Simulation summary

YAgTa2Te6 (space group P6_3/mcm, no. 193)
functional: r2SCAN+rVV10
cell volume per atom: 28.5 Å^3/atom